First-principles data

At the DFT (PBE) level, HfGeTi2O8 [P422] shows a volume of 10.1 Å3/atom. At the r2SCAN meta-GGA level, Cs4Co2O5 [C2/c] shows a net spin moment of 0.00 μ_B/atom. According to optB88-vdW, scheelite-type AgTcO4 (+1% uniaxial strain along [001]) has a calculated band gap E_g of 1.49 eV. At the DFT (PBE) level, Cu2InGaO4 [P-6m2] (-0.75% uniaxial strain along [0001]) shows a lowest zone-centre optic mode frequency (negative when imaginary) of 25.82 cm-1. According to PET-MAD-S 1.6 (machine-learned potential), WC-type MoN (remark: without LO-TO splitting) has a maximum zone-center phonon frequency (no LO-TO splitting) of 392 cm-1. At the r2SCAN meta-GGA level, B2 PdAl (at 20 GPa) shows a volume of 12.9 Å3/atom. At the DFT (PBE) level, Ga2Te5 [I4/m] shows an E_form of -0.25 eV/atom. According to DFT (PBE), Na2H2SbCl [Pm] (at 2 GPa) has an electron effective mass m* of 0.13 m_0.